HISS gives alpha-Co (P6₃/mmc, #194) (uniaxial strain ε = -2.4% along [1-100]) a net moment of 1.94 μB/atom. When unstrained Co (hcp, P63/mmc) is measured, the saturation moment per atom is 1.7 μB.
DFT-r2SCAN gives MoTlF₆ (R-3, #148) (remark: doubtful: it relaxed to a cell whose proportions differ from the given one's by over 8%) a net moment of 0.12 μB/atom.
DFT-HSE06 gives RuInO₄ (P2₁/c, #14) (-1.5% (001) biaxial strain) a net moment of 0.50 μB/atom.
DFT-HSE06 predicts that Fe₅Pt₄Ni (P4/mmm, #123) (uniaxial strain ε = -0.75% along [001]) has a net moment of 1.92 μB/atom.
HISS gives CoNi₅In₂ (I4/mmm, #139) (remark: doubtful: the cell isn't fully relaxed) a net moment of 0.81 μB/atom.
DFT-PBEsol predicts that Co₄NiVS₈ (R3m, #160) has a net moment of 0.07 μB/atom.
HSE12s predicts that Mg₂GdPd (I4/mmm, #139) has a net moment of 0.00 μB/atom.
BEEF-vdW predicts that CoNiCl₆ (R3m, #160) has a net moment of 0.12 μB/atom.